Calculated properties

- the reaction ScI3* → ScI2* + I* on Al/Sc-terminated Al3Sc(111) precovered with 10.3 H per nm², 1.16 nm² cell: rev-vdW-DF2 (remark: the barrier may be too high, as the path starts above the reactants' lowest state; the saddle has no imaginary mode on a rigid slab) r(Sc···I) of the scissile bond in the transition structure 4.06 angstrom, Bader charge on the adsorbate in the transition state (net) -0.26 e, ZPE correction to Ea,fwd 0.00 eV